Calculated properties

When the monoclinic Fe2Ni3(100) surface (C2/m, #12) (10.6 Å thick film) is calculated with LDA, the vacuum work function is 4.73 eV.
When the (010) surface of TiW (Cmmm) (6.8 Å film) is calculated with optB88-vdW, the vacuum work function is 4.84 eV.
When the orthorhombic ordered W0.5Mo0.5GeSi(010) surface (Amm2, #38) (9.3 Å thick film) is calculated with PBE+rVV10L, the vacuum work function is 4.41 eV.
We ran rev-vdW-DF2 on a 2D slab of orthorhombic ordered Ge0.5Sn0.5S0.5Te0.5 (Amm2, #38) (3 ML) (remark: doubtful) and found that its vacuum work function is 4.56 eV.
When the orthorhombic YAlSi(110) surface (Cmcm, #63) (7.5 Å thick film) is calculated with PBE, the vacuum work function is 3.88 eV.
We ran revPBE on a sheet of CrWMo2As4I4 (remark: doubtful) and found that its vacuum work function is 3.22 eV.
When the rhombohedral RuNi(11-20) surface (R-3m, #166) (5.2 Å thick film) is calculated with PBE, the vacuum work function is 4.55 eV.
When the tetragonal NbNiAl2(100) surface (I-4m2, #119) (5.7 Å thick film) is calculated with PBE, the vacuum work function is 4.38 eV.